* AgAlSnSe4 (space group Imma): DFT (r2SCAN) volume 24.1 Å³ per atom
* Ti2FeB2 (space group P4/mbm): DFT (r2SCAN) shear modulus 192 GPa, Young's modulus 447 GPa, Poisson ratio 0.17, density 5.61 g/cm³, hydrostatic bulk modulus 223 GPa, universal anisotropy index 0.12
* NaCdAsO4 (space group Pnma): r2SCAN shifted to the HSE06 gap onset of direct absorption at 1 per μm 4.67 eV, calculated onset above band gap 0.61 eV, onset of direct absorption at 10 per μm 5.43 eV, direct absorption at 589 nm 0.00 per μm, efficiency of an ideal solar cell 0.5 μm thick by direct absorption 0.0 %
* CsCl-type UBi: r2SCAN+rVV10 band centre from the Fermi level (filled shells, Bi 6p) -2.47 eV
* hexagonal Y3RuAl3Sn2 (space group P-62m): DFT (r2SCAN) shear modulus 56.0 GPa, Young's modulus 137 GPa, Poisson ratio 0.22, density 5.77 g/cm³, hydrostatic bulk modulus 81.2 GPa, universal anisotropy index 0.50
* rhombohedral ScPd4Ga2Al (space group R-3m): DFT (r2SCAN) bulk modulus 146 GPa
* Ca2Ag4Ga3Sn (space group P-4m2): DFT (r2SCAN) volume 21.5 Å³ per atom
* monoclinic Ag2In2Te3Se (space group C2): hybrid DFT (HSE06) calculated band gap 0.95 eV
* tetragonal RhPd2Be3 (space group P4/mmm): DFT (r2SCAN) permittivity at 633 nm (ε1) -2.0, permittivity at 633 nm (ε2) 20
* tetragonal Au2InGeTe4 (space group I-4): r2SCAN+rVV10 states at the Fermi level per eV per atom of its element (Te 5p) 0.58
* monoclinic Fr2Pb3O6 (space group C2/m): DFT (r2SCAN) electron density of states mass 4.0 m_e, effective density of conduction states at 300 K 2e+20 per cm³, distance to the next conduction band 1.34 eV, hole mass 6.0 m_e, hole density of states mass 12 m_e, effective density of valence states at 300 K 1.1e+21 per cm³
* tetragonal Mg5Te4S (space group I-4m2): hybrid DFT (HSE06) calculated least direct gap 3.06 eV, calculated band gap with spin-orbit coupling 2.78 eV, calculated least direct gap with spin-orbit coupling 2.78 eV